HSE06 run on diamond cubic silicon (Fd-3m), (Zn_{Si}–Bi_{Si}) defect complex, charge 0, spin 1/2, about Cs symmetry, nucleus: Si with 4 Si at 2.35 to 2.36 Å, 6.05 Å from the atom with the most spin, mean of 2 alike (remark: probably depends on the cell's size; the isotropic part lacks core polarization) finished: ²⁹Si A-tensor principal component of least magnitude = -2.16 MHz, intermediate-magnitude principal value of the ²⁹Si hyperfine tensor = -2.51 MHz, ²⁹Si A-tensor eigenvalue of greatest magnitude = -14.1 MHz